DFT results

Calculations on neutral In$_{Pd}$ in tetragonal PtPd$_{4}$InGe in P4/mmm (simulation box of 28 atoms) with MS-B86bl yield an electronic density of states near the Fermi level (within about 0.4 eV) of 0.221 states/eV per atom.
Calculations on neutral Sc$_{Zr}$ (site 2 of 4) in orthorhombic ScHfZr$_{6}$ in Amm2 (32-atom cell, chemical potentials of the pure elements) with r2SCAN+D3(BJ)-ATM+SOC (remark: doubtful: it includes the strain energy of another functional's geometry) yield a defect formation energy of -0.08 eV.
Calculations on the (10-10) hexagonal TaWCo$_{4}$ surface in P6$_{3}$mc (thickness t = 4.0 Å) with r2SCAN+rVV10 yield an electronic density of states near the Fermi level (within about 0.2 eV) of 0.804 states/eV per atom, a spin polarization P close to the Fermi level of -25.66 % and a largest atomic spin magnetic moment of 1.905 μB.
Calculations on Hf$_{Sb}$ in monoclinic SbFeO$_{2}$F$_{2}$ in C2/c (1-in-6 replacement) with DFT (PBEsol) (remark: doubtful: two programs disagree under PBEsol) yield a substitution energy of -4.93 eV.
Calculations on neutral V$_{Ag}$ in tetragonal Au$_{5}$AgSb in P4/mmm (simulation box of 28 atoms) with DFT (r2SCAN) yield an avg. 1NN radial relaxation around the defect (+ outward, − inward) of -0.058 angstrom and a maximum displacement of a host atom from its unrelaxed position of 0.083 angstrom.
Calculations on Zn$_{Fe}$ (site 3 of 3) in orthorhombic MnFe$_{3}$B$_{4}$ in Pmm2 (1-in-12 replacement) with DFT (PBEsol) yield a substitution energy of 2.12 eV.
Calculations on neutral V$_{Al}$ in tetragonal MnCo$_{2}$Al in P4/mmm (32-atom cell, chemical potentials of the pure elements) with MACE-MPA-0 (machine-learned potential) yield a defect formation energy of 3.48 eV.
Calculations on cubic NbRh$_{7}$ in Fm-3m with DFT (r2SCAN) yield a unit-cell edge length a of 7.670 angstrom.
With MS-PBEl, we obtain for tetragonal TaCoNi$_{2}$ in I-4m2 an electronic density of states near the Fermi level (within about 0.2 eV) of 0.796 states/eV per atom and a mean carrier speed at the Fermi energy of 2.665 10⁵ m/s.
Calculations on neutral H$_{i}$ in tetragonal LaPdAgSn$_{2}$ in P4/nmm (simulation box of 30 atoms) with r2SCAN+SOC yield an electronic density of states near the Fermi level (within about 0.4 eV) of 0.382 states/eV per atom.
Calculations on the (100) monoclinic Zr$_{2}$Te surface in C2/m (thickness t = 22.8 Å) with DFT (r2SCAN) yield a mean nearest-neighbour distance of 2.954 angstrom, an extent of the slab's atomic coordinates along the surface normal of 20.73 angstrom and a min. internuclear distance of 2.888 angstrom.
With DFT (r2SCAN), we obtain for the (110) cubic Fe$_{3}$Ge surface in Fm-3m (thickness t = 8.0 Å) a magnetic moment per atom of 1.97 μB/atom.
With DFT (r2SCAN), we obtain for a neutral Pt vacancy (next to 4 Ga and 8 Pt) in HfPt6Ga in P4/mmm (32-atom cell, from the pure elements) a defect formation energy of 1.28 eV.
With mBEEF, we obtain for Ir$_{S}$ in orthorhombic InS in Pnnm (1-in-16 replacement) (remark: doubtful: it includes the strain energy of another functional's geometry) a substitution energy of 4.04 eV.
Calculations on Ag$_{Zn}$ in cubic ordered Mg$_{0.5}$Zn$_{0.5}$Ni$_{2}$ in F-43m (1-in-4 replacement) with DFT (PBEsol) yield an electronic density of states near the Fermi level (within about 0.4 eV) of 0.942 states/eV per atom.
Calculations on a film with its surfaces parallel to the (100) planes of Pd2CeSi2 (thickness t ≈ 8 Å) with DFT (PBEsol) (remark: doubtful) yield an electronic density of states near the Fermi level (within about 0.2 eV) of 1.850 states/eV per atom.